crystal & space group & case & theory & result \\
\hline
AsBa2LuO6 & #225 & - & r²SCAN & enthalpy of formation -2.84 eV atom⁻¹ \\
ordered Sc0.5In0.5N & #166 & - & mBJ & CBM effective mass 0.86 m₀ \\
Zn2Sc2Zr & I4/mmm & - & SevenNet-l3i5 (machine-learned potential) & average volume per atom 20.2 Å³/atom \\
CsRb4I5 & Immm & - & GGA-PBEsol & enthalpy of formation -1.66 eV atom⁻¹ \\
Cd2Se3TeZn2 & #160 & - & r²SCAN & enthalpy of formation -0.71 eV atom⁻¹ \\
Na2NbO4Tl & #121 & ε_biax = -3% in the (001) plane & r²SCAN & lattice strain Δd/d_0 of the (001) planes 6.639 % \\
AlSc2Zn & #123 & ε_biax = +2% in the (110) plane & LDA & density of electronic states g(E) within roughly 0.2 eV on either side of the Fermi level 0.683 states/eV per atom; mean Fermi speed 3.317 10⁵ m/s \\
La2Hf2O7 & C2/m & - & r²SCAN & bulk elastic modulus 109 GPa \\